First-principles data

| Crystal | Space group | Functional | V/N [Å³ per atom] |
|---|---|---|---|
| LaCdSbS | R-3m | MACE-MPA-0 (machine-learned potential) | 29.0 |